First-principles data

ZrSe3 in P21/m by r²SCAN+D3(BJ) -> Zr–neighbour distance averaged over the 8 closest atoms 2.777 Å
TlNi5 in Cmmm by PET-OMat-S (machine-learned potential) -> bulk modulus B 159 GPa
CoYF6 in R-3 by PBEsol -> stiffness matrix element C13 5.15 GPa, stiffness matrix element C33 47.87 GPa, stiffness matrix element C44 18.08 GPa, largest local magnetic moment (spin contribution) 3.109 μB, ν_VRH -0.164, longitudinal sound velocity vl (polycrystalline) 2.913 km/s
AgZn3Pt4La2 in C222 by PBEsol -> longitudinal sound velocity vl (polycrystalline) 3.555 km/s, aggregate shear-wave velocity VS 1.414 km/s, ΘD (elastic) 178.0 K
FeGa2Si in P63/mmc, -3.6% biaxial strain in the (0001) plane, other dimensions held by HSE06 (remark: without LO-TO splitting) -> highest Γ-point phonon frequency 464 cm⁻¹
GeSi7 in P-4m2 by PET-OMat-S (machine-learned potential) -> Tr(κL)/3 at room temperature 59.54 W/(m·K), in-plane (⊥ c) lattice thermal conductivity at room temperature 68.84 W/(m·K), lattice thermal conductivity in the c direction at room temperature 40.96 W/(m·K), average lattice thermal conductivity of the isotopically pure crystal at room temperature 65.39 W/(m·K)
CdI2-type TiTe2, +0.5% uniaxial strain along [1-100] by r²SCAN+D3(BJ) -> mean transverse normal strain -0.132 %
tetragonal MoBaO4, +2.4% uniaxial strain along [100] by r2SCAN -> lowest zone-center optical phonon frequency (negative if imaginary) 78.23 cm⁻¹, orientationally averaged electronic relative permittivity εr,∞ 3.368, orientationally averaged refractive index in the long-wavelength limit 1.835
Ag2RbFrTe2 in P-3m1, +1.12% shear strain between [11-20] and [1-100] by PET-MAD-S 1.6 (machine-learned potential) -> lowest zone-center optical phonon frequency (negative if imaginary) 32.33 cm⁻¹
BeCd2Hg2Te5 in P1 by r2SCAN -> volume 32 A^3/atom
InAlZnO4 in Imma by vdW-DF -> hole effective mass (harmonic mean over directions) 1.934 m_e, mixing enthalpy with respect to Fd-3m ZnAl2O4 and Fd-3m ZnIn2O4 71.72 meV/atom
Fe3Al in Fm-3m by LAK -> net magnetic moment μ 2.0 Bohr magnetons per atom; vs measured: saturation moment per atom 1.3 μB